Computed values

Within r2SCAN+rVV10, Sn5SbTe4 in No. 87 is found to have an avg. Bader vol. (Sn) of 25.6 Å^3, an avg. Bader vol. (Sb) of 33.9 Å^3 and an avg. Bader vol. (Te) of 36.6 Å^3.
TaNb3Se2 in No. 12 was studied in DFT-r2SCAN, where its avg. Bader vol. (Ta) equals 17.4 Å^3, its avg. Bader vol. (Nb) equals 16.2 Å^3 and its avg. Bader vol. (Se) equals 23.2 Å^3.
Fr2VSe2S in No. 12 was studied in r2SCAN+rVV10, where its avg. Bader vol. (Fr) equals 44.2 Å^3, its avg. Bader vol. (V) equals 10.9 Å^3, its avg. Bader vol. (Se) equals 44.1 Å^3 and its avg. Bader vol. (S) equals 32.9 Å^3.
Within r2SCAN+rVV10, InSbTe2 in R3m is found to have an avg. Bader vol. (In) of 29.9 Å^3, an avg. Bader vol. (Sb) of 25.7 Å^3 and an avg. Bader vol. (Te) of 37.6 Å^3.
LaMgIn4O8 in R3m was studied in DFT-r2SCAN, where its avg. Bader vol. (La) equals 21.3 Å^3, its avg. Bader vol. (Mg) equals 5.0 Å^3, its avg. Bader vol. (In) equals 13.8 Å^3 and its avg. Bader vol. (O) equals 14.7 Å^3.
Within DFT-r2SCAN, Y4Mg3In in R-3m is found to have an avg. Bader vol. (Y) of 22.0 Å^3, an avg. Bader vol. (Mg) of 28.4 Å^3 and an avg. Bader vol. (In) of 44.9 Å^3.
K2ThIrO6 in No. 225 was studied in DFT-r2SCAN, where its avg. Bader vol. (K) equals 17.7 Å^3, its avg. Bader vol. (Th) equals 17.7 Å^3, its avg. Bader vol. (Ir) equals 10.4 Å^3 and its avg. Bader vol. (O) equals 14.2 Å^3.
fluorite-type TmH2 was studied in DFT-r2SCAN, where its avg. Bader vol. (Tm) equals 15.4 Å^3 and its avg. Bader vol. (H) equals 8.5 Å^3.